Calculated properties

Q: What does HSE06+D3 give for Sb4TeSe3Br4 (P3m1)?
A: The G_VRH is 8.42 GPa, the isotropic Young's modulus in the Voigt–Reuss–Hill (VRH) scheme is 21.39 GPa, the elastic stiffness coefficient c11 is 41.98 GPa, the elastic stiffness coefficient c12 is 14.34 GPa, the elastic stiffness coefficient c13 is 6.72 GPa and the elastic stiffness coefficient c33 is 16.99 GPa.

Q: What does PBEsol give for CuPdSr₂As₄ (Amm2)?
A: The G_VRH is 29.16 GPa, the isotropic Young's modulus in the Voigt–Reuss–Hill (VRH) scheme is 77.58 GPa, the Poisson's ratio (Voigt–Reuss–Hill average) is 0.330, the aggregate compressional wave velocity V_P is 4.247 km s⁻¹, the polycrystalline transverse sound velocity is 2.139 km s⁻¹ and the Debye temperature from elastic constants is 258.8 K.

Q: What does MACE-MPA-0+D3(BJ) (machine-learned potential) give for ScAgSnS4 (Imma)?
A: The G_VRH is 20.45 GPa, the isotropic Young's modulus in the Voigt–Reuss–Hill (VRH) scheme is 56.30 GPa, the Poisson's ratio (Voigt–Reuss–Hill average) is 0.377, the aggregate compressional wave velocity V_P is 4.865 km s⁻¹, the polycrystalline transverse sound velocity is 2.165 km s⁻¹ and the Debye temperature from elastic constants is 260.6 K.

Task: estimate the MACE-MPA-0 (machine-learned potential) result for Cr₂TiO₆ (P3̄1m).
Answer: G_VRH 82.48 GPa, isotropic Young's modulus in the Voigt–Reuss–Hill (VRH) scheme 215.0 GPa, elastic stiffness coefficient c11 297.1 GPa, elastic stiffness coefficient c12 136.4 GPa, elastic stiffness coefficient c13 133.9 GPa and elastic stiffness coefficient c33 244.9 GPa

Q: What does r²SCAN give for SnAgFrCl₂F₄ (C2)?
A: The G_VRH is 5.65 GPa, the isotropic Young's modulus in the Voigt–Reuss–Hill (VRH) scheme is 15.26 GPa, the energy of mixing ΔE_mix (reference states: FrAgSnF₆ and FrAgSnCl₆, both in space group P312) is -17.58 meV/atom, the Poisson's ratio (Voigt–Reuss–Hill average) is 0.350, the aggregate compressional wave velocity V_P is 2.393 km s⁻¹ and the polycrystalline transverse sound velocity is 1.149 km s⁻¹.

Q: What does SevenNet-0 (machine-learned potential) give for Mo₆NbTaTi (P312)?
A: The G_VRH is 39.78 GPa, the isotropic Young's modulus in the Voigt–Reuss–Hill (VRH) scheme is 112.8 GPa, the highest zone-center phonon frequency of the computed cell is 235.0 1/cm, the energy of mixing ΔE_mix (reference states: TiTa₂Mo₆ and TiNb₂Mo₆, both in space group P3̄1m) is -1.893 meV/atom, the Poisson's ratio (Voigt–Reuss–Hill average) is 0.417 and the aggregate compressional wave velocity V_P is 5.279 km s⁻¹.

Task: estimate the PBEsol result for Zn₁₂SbAs₇O₂₄ (P1).
Answer: G_VRH 15.22 GPa, isotropic Young's modulus in the Voigt–Reuss–Hill (VRH) scheme 38.66 GPa, highest zone-center phonon frequency of the computed cell 787.4 1/cm, energy of mixing ΔE_mix (reference states: Zn₃As₂O₆ and Zn₃Sb₂O₆, both in space group P21/c) 0.661 meV/atom, Poisson's ratio (Voigt–Reuss–Hill average) 0.270 and aggregate compressional wave velocity V_P 3.315 km s⁻¹

Q: What does PBEsol give for SrBa₂O₃ (Immm)?
A: The G_VRH is 42.15 GPa, the isotropic Young's modulus in the Voigt–Reuss–Hill (VRH) scheme is 107.7 GPa and the Poisson's ratio (Voigt–Reuss–Hill average) is 0.278.

Task: estimate the MACE-MPA-0 (machine-learned potential) result for Nb4VGa3 (I4/mcm).
Answer: G_VRH 81.29 GPa, isotropic Young's modulus in the Voigt–Reuss–Hill (VRH) scheme 210.5 GPa, elastic stiffness coefficient c11 291.6 GPa, elastic stiffness coefficient c12 122.7 GPa, elastic stiffness coefficient c13 104.1 GPa and elastic stiffness coefficient c33 292.8 GPa

Q: What does HSE06+D3 give for zirconium molybdate (P3̄m1)?
A: The G_VRH is 18.92 GPa, the isotropic Young's modulus in the Voigt–Reuss–Hill (VRH) scheme is 47.81 GPa, the elastic stiffness coefficient c13 is 20.86 GPa, the elastic stiffness coefficient c33 is 17.87 GPa and the Poisson's ratio (Voigt–Reuss–Hill average) is 0.263.

Task: estimate the MACE-MPA-0 (machine-learned potential) result for Cu₅Ni₂Pt (I4/mmm).
Answer: G_VRH 65.45 GPa, isotropic Young's modulus in the Voigt–Reuss–Hill (VRH) scheme 173.0 GPa, elastic stiffness coefficient c11 205.0 GPa, elastic stiffness coefficient c12 133.7 GPa, elastic stiffness coefficient c13 139.1 GPa and elastic stiffness coefficient c33 222.5 GPa

Task: estimate the PET-OMat-S (machine-learned potential) result for Ni₂Pd₂Pt₄Fe₁₁Mn (I4mm).
Answer: G_VRH 65.78 GPa, isotropic Young's modulus in the Voigt–Reuss–Hill (VRH) scheme 172.8 GPa, highest zone-center phonon frequency of the computed cell 297.6 1/cm, energy of mixing ΔE_mix (reference states: Fe₆Pt₂PdNi and Mn₆Pt₂PdNi, both in space group P4mm) 9.447 meV/atom, Poisson's ratio (Voigt–Reuss–Hill average) 0.313 and aggregate compressional wave velocity V_P 4.621 km s⁻¹

Q: What does MACE-MPA-0 (machine-learned potential) give for Al₄RhEuSiGe (I4/mmm)?
A: The G_VRH is 43.80 GPa, the isotropic Young's modulus in the Voigt–Reuss–Hill (VRH) scheme is 111.0 GPa, the highest zone-center phonon frequency of the computed cell is 372.2 1/cm, the energy of mixing ΔE_mix (reference states: EuRhAl₄Si₂ and EuRhAl₄Ge₂, both in space group P4/mmm) is 8.226 meV/atom, the Poisson's ratio (Voigt–Reuss–Hill average) is 0.267 and the aggregate compressional wave velocity V_P is 5.138 km s⁻¹.

Task: estimate the PET-OMat-S (machine-learned potential) result for InAl₅Mn₂Ba₂ (I4/mmm).
Answer: G_VRH 43.68 GPa, isotropic Young's modulus in the Voigt–Reuss–Hill (VRH) scheme 105.2 GPa, highest zone-center phonon frequency of the computed cell 390.2 1/cm, energy of mixing ΔE_mix (reference states: BaMnAl₃ and BaMnIn₃, both in space group Pm3̄m) 14.88 meV/atom, Poisson's ratio (Voigt–Reuss–Hill average) 0.204 and aggregate compressional wave velocity V_P 5.034 km s⁻¹

Task: estimate the SevenNet-l3i5 (machine-learned potential) result for PtFeLaB₂ (F222).
Answer: G_VRH 50.18 GPa, isotropic Young's modulus in the Voigt–Reuss–Hill (VRH) scheme 131.3 GPa, Poisson's ratio (Voigt–Reuss–Hill average) 0.308, aggregate compressional wave velocity V_P 4.513 km s⁻¹, polycrystalline transverse sound velocity 2.375 km s⁻¹ and Debye temperature from elastic constants 318.1 K

Task: estimate the MACE-MPA-0 (machine-learned potential) result for NiPd₂CoFe₂Mn₂ (Fmmm).
Answer: G_VRH 70.09 GPa, isotropic Young's modulus in the Voigt–Reuss–Hill (VRH) scheme 181.8 GPa, highest zone-center phonon frequency of the computed cell 261.4 1/cm, Poisson's ratio (Voigt–Reuss–Hill average) 0.297, aggregate compressional wave velocity V_P 5.269 km s⁻¹ and polycrystalline transverse sound velocity 2.833 km s⁻¹

Task: estimate the PET-MAD-S 1.6 (machine-learned potential) result for NbSc₂B₆ (P6/mmm).
Answer: G_VRH 190.1 GPa, isotropic Young's modulus in the Voigt–Reuss–Hill (VRH) scheme 422.7 GPa, elastic stiffness coefficient c11 440.8 GPa, elastic stiffness coefficient c12 7.36 GPa, elastic stiffness coefficient c13 95.70 GPa and elastic stiffness coefficient c33 354.4 GPa

Task: estimate the PET-OMat-S (machine-learned potential) result for FePdPt3 (P-1).
Answer: G_VRH 68.47 GPa, isotropic Young's modulus in the Voigt–Reuss–Hill (VRH) scheme 179.8 GPa, highest zone-center phonon frequency of the computed cell 210.0 1/cm, Poisson's ratio (Voigt–Reuss–Hill average) 0.313, aggregate compressional wave velocity V_P 3.894 km s⁻¹ and polycrystalline transverse sound velocity 2.033 km s⁻¹

Q: What does LDA give for AlHg₂AgTe₄ (I4̄2m)?
A: The G_VRH is 15.82 GPa, the isotropic Young's modulus in the Voigt–Reuss–Hill (VRH) scheme is 43.22 GPa, the elastic stiffness coefficient c11 is 67.47 GPa, the elastic stiffness coefficient c12 is 47.95 GPa, the elastic stiffness coefficient c13 is 47.24 GPa and the elastic stiffness coefficient c33 is 64.71 GPa.

Task: estimate the Stillinger-Weber (force field) result for Zn₂CdSe₂Te (P3m1).
Answer: G_VRH 28.15 GPa, isotropic Young's modulus in the Voigt–Reuss–Hill (VRH) scheme 73.44 GPa, elastic stiffness coefficient c11 111.4 GPa, elastic stiffness coefficient c12 47.18 GPa, elastic stiffness coefficient c13 38.05 GPa and elastic stiffness coefficient c33 96.37 GPa

Q: What does SevenNet-0 (machine-learned potential) give for Mn4Rh8Al3Si (Pm-3m)?
A: The G_VRH is 41.39 GPa, the isotropic Young's modulus in the Voigt–Reuss–Hill (VRH) scheme is 116.7 GPa, the highest zone-center phonon frequency of the computed cell is 270.4 1/cm, the energy of mixing ΔE_mix (reference states: MnRh₂Al and MnRh₂Si, both in space group Fm3̄m) is -1.109 meV/atom, the Poisson's ratio (Voigt–Reuss–Hill average) is 0.410 and the aggregate compressional wave velocity V_P is 5.583 km s⁻¹.

Task: estimate the PBEsol result for ZnAcAsO (P4/nmm).
Answer: G_VRH 37.52 GPa, isotropic Young's modulus in the Voigt–Reuss–Hill (VRH) scheme 95.88 GPa, elastic stiffness coefficient c11 159.3 GPa, elastic stiffness coefficient c12 37.78 GPa and elastic stiffness coefficient c13 45.57 GPa

Task: estimate the PET-MAD-S 1.6 (machine-learned potential) result for Ga₇P₃As₂Sb₂ (Cm).
Answer: G_VRH 41.56 GPa, isotropic Young's modulus in the Voigt–Reuss–Hill (VRH) scheme 102.4 GPa, Poisson's ratio (Voigt–Reuss–Hill average) 0.232 and theoretical Vickers hardness (H_v, empirical model) 6.276 GPa

Task: estimate the EAM (force field) result for Al₂Mo₄WTa (R3̄m).
Answer: G_VRH 74.37 GPa, isotropic Young's modulus in the Voigt–Reuss–Hill (VRH) scheme 195.7 GPa, elastic stiffness coefficient c11 278.3 GPa, elastic stiffness coefficient c12 127.9 GPa, elastic stiffness coefficient c13 123.9 GPa and elastic stiffness coefficient c33 282.4 GPa

Task: estimate the MACE-MPA-0 (machine-learned potential) result for In₂MgSr₃ (P2/m).
Answer: G_VRH 17.95 GPa, isotropic Young's modulus in the Voigt–Reuss–Hill (VRH) scheme 43.62 GPa, Poisson's ratio (Voigt–Reuss–Hill average) 0.215, aggregate compressional wave velocity V_P 3.463 km s⁻¹, polycrystalline transverse sound velocity 2.087 km s⁻¹ and Debye temperature from elastic constants 210.7 K

Q: What does PET-OMAD-S+D3(BJ) (machine-learned potential) give for ScSbSe₃ (R3m)?
A: The G_VRH is 25.85 GPa, the isotropic Young's modulus in the Voigt–Reuss–Hill (VRH) scheme is 64.55 GPa, the elastic stiffness coefficient c11 is 73.36 GPa, the elastic stiffness coefficient c12 is 20.01 GPa, the elastic stiffness coefficient c13 is 30.06 GPa and the elastic stiffness coefficient c33 is 79.78 GPa.

Task: estimate the PET-OMAD-S (machine-learned potential) result for PdTi₂SiGe (Pmc2₁).
Answer: G_VRH 80.26 GPa, isotropic Young's modulus in the Voigt–Reuss–Hill (VRH) scheme 203.0 GPa, highest zone-center phonon frequency of the computed cell 407.0 1/cm, energy of mixing ΔE_mix (reference states: Ti₂PdSi₂ and Ti₂PdGe₂, both in space group P4/mbm) 0.635 meV/atom, Poisson's ratio (Voigt–Reuss–Hill average) 0.265 and aggregate compressional wave velocity V_P 6.107 km s⁻¹

Task: estimate the HSE06 result for AuRb₂K₃O₂Te (P4̄m2).
Answer: G_VRH 10.43 GPa, isotropic Young's modulus in the Voigt–Reuss–Hill (VRH) scheme 27.10 GPa, energy of mixing ΔE_mix (reference states: K₅AuO₂Te and Rb₅AuO₂Te, both in space group P4/mmm) 9.211 meV/atom, Poisson's ratio (Voigt–Reuss–Hill average) 0.300, aggregate compressional wave velocity V_P 3.124 km s⁻¹ and polycrystalline transverse sound velocity 1.671 km s⁻¹

Q: What does MACE-MPA-0 (machine-learned potential) give for GaIn₄AlP₄As₂ (Cm)?
A: The G_VRH is 28.70 GPa, the isotropic Young's modulus in the Voigt–Reuss–Hill (VRH) scheme is 75.40 GPa, the highest zone-center phonon frequency of the computed cell is 399.4 1/cm, the energy of mixing ΔE_mix (reference states: In₅GaP₄As₂ and Al₅GaP₄As₂, both in space group Cm) is 18.68 meV/atom, the Poisson's ratio (Voigt–Reuss–Hill average) is 0.313 and the theoretical Vickers hardness (H_v, empirical model) is 4.334 GPa.

Task: estimate the PET-OMat-S (machine-learned potential) result for Al₂PdFe₂B₂ (Cmmm).
Answer: G_VRH 89.72 GPa, isotropic Young's modulus in the Voigt–Reuss–Hill (VRH) scheme 231.5 GPa, Poisson's ratio (Voigt–Reuss–Hill average) 0.290, aggregate compressional wave velocity V_P 6.793 km s⁻¹, polycrystalline transverse sound velocity 3.692 km s⁻¹ and Debye temperature from elastic constants 558.5 K

Q: What does PBEsol give for AgZnCdTlS4 (I-4)?
A: The G_VRH is 18.73 GPa, the isotropic Young's modulus in the Voigt–Reuss–Hill (VRH) scheme is 51.17 GPa, the highest zone-center phonon frequency of the computed cell is 300.5 1/cm, the energy of mixing ΔE_mix (reference states: AgCd₂TlS₄ and AgZn₂TlS₄, both in space group I4̄2m) is -2.193 meV/atom, the Poisson's ratio (Voigt–Reuss–Hill average) is 0.366 and the aggregate compressional wave velocity V_P is 4.008 km s⁻¹.

Q: What does PET-OMAD-S (machine-learned potential) give for Sc₂AsSe (P6₃/mmc)?
A: The G_VRH is 50.84 GPa, the isotropic Young's modulus in the Voigt–Reuss–Hill (VRH) scheme is 127.0 GPa, the elastic stiffness coefficient c11 is 132.5 GPa, the elastic stiffness coefficient c12 is 51.93 GPa, the elastic stiffness coefficient c13 is 60.05 GPa and the elastic stiffness coefficient c33 is 153.9 GPa.